First-principles data

α-cristobalite SiO₂(101) slab with single (Q3) silanols at a coverage of 4.9 nm⁻², N atom (in a molecule with no bond to the surface; bonded to 2 H and C; accepting an H bond from O, donating an H bond to O) of intact adsorbed (3-aminopropyl)triethoxysilane, at a coverage of 0.61/nm² by HSE06 ΔSCF on r²SCAN+rVV10 geometries (remark: not checked against measurements) => core-level N 1s binding-energy shift (relative to N bonded to 2 H and C in gaseous APTES) 0.46 eV
β-Si₃N₄ (0001) facet functionalized with NH₂ at 6.0/nm² and NH at 6.0/nm², N atom (in Cl4H5HfN3Ta; bonded to 2 H, Ta and Hf) of the adsorbed product of the step Hf-N-H* + TaCl5 → Hf-N-TaCl4* + HCl (earlier: HfCl4 binds at N-H and loses Cl as HCl, then NH3 replaces the grafted group's Cl with NH2, releasing HCl (three times)), at a coverage of 0.67/nm² by PBEsol ΔSCF on r²SCAN+rVV10 geometries (remark: not checked against measurements; the product may have lower forms) => ΔEB(N 1s) relative to N bound to 3 H in NH₃(g) -3.79 eV